We ran optB88-vdW//r2SCAN+rVV10 on the reaction [C5H7O2]* + WCl5 → Cl* + [C5H7O2]WCl4* at a full inhibitor layer of acetylacetone (enol) (bound by Hacac → C5H7O2* + ½ H2; 2.7 per nm²) on W(110) (clean surface) (1.48 nm² of surface per supercell) (remark: not checked against measurements; from a constrained structure, not a true saddle; the top may be a constrained point on the way into the layer) and found that its ETS relative to the separated reactants is 0.09 eV.
We ran ωB97M-V//r2SCAN+rVV10 on the reaction N-H* + Mo(C6H6)2 → N-Mo(C6H6)(C6H6·H)* on a-Si3N4 with 4.3 NH2/nm² and 4.3 NH/nm² (1.16 nm² of surface per supercell) (remark: r2SCAN+rVV10 missed its lab check on barriers; a lower path may exist; a structure isn't fully relaxed; an approximate top, which may be no true saddle; its edge-sharing tetrahedra may be unusually reactive; one patch of a glass that a learned potential made; the slab has a lower form) and found that its ETS relative to the separated reactants is 1.31 eV.